KHg(CN)2Cl·H2O (Pnma): theory against experiment

Density. Calculations give 3.37 g/cm³ with r2SCAN+rVV10. Experiment gives 3.15 g/cm³.